- Heusler AlHfCu$_{2}$: r2SCAN meta-GGA highest phonon energy ħω_max 36 meV
- chalcopyrite AlCuS$_{2}$, holes in the valence band: PBEsol on HSE06 bands with spin–orbit coupling highest phonon energy ħω_max 61 meV
- Nb$_{5}$Sb$_{4}$ (I4/m): PBEsol with spin–orbit coupling highest phonon energy ħω_max 33 meV
- Sn$_{3}$AuBa (I4mm): r2SCAN meta-GGA highest phonon energy ħω_max 20 meV
- pyrite-type MgO$_{2}$, electron transport: PBEsol on HSE06 bands (remark: At their thermal speed the carriers would travel less than 0.5 nm between collisions, so transport in bands, which the calculation assumes, doesn't hold) highest phonon energy ħω_max 109 meV
- Ni$_{2}$Si (Pnma): r2SCAN meta-GGA highest phonon energy ħω_max 52 meV
- Ir$_{4}$Ca$_{3}$Ge$_{4}$ (I$\bar{4}$3m): r2SCAN meta-GGA highest phonon energy ħω_max 39 meV
- Cd$_{2}$Au$_{4}$Ca (I4/mmm): PBEsol with spin–orbit coupling highest phonon energy ħω_max 26 meV